Computed values

manganese at a Σ7 (321)[-111] symmetrical tilt grain boundary in body-centered cubic molybdenum, substitutional (Mo replaced), solute loading 2.69 atoms per nm² by r2SCAN (remark: the solute changed the boundary's structure) -> closest Mn-Mo approach 2.45 angstrom, net atomic charge of the Mn solute from Bader analysis -0.04 e, increase in normal expansion over the pure, solute-free grain boundary -0.15 angstrom